First-principles data

chlorine at the Σ9 (221)[1-10] symmetric tilt grain boundary in bcc tungsten, one solute atom per 0.90 nm² by RPBE (remark: the same calculation in r2SCAN missed its lab check) → min E_seg vs. substitutional solute in bulk W (E_seg < 0: segregation favored) -3.08 eV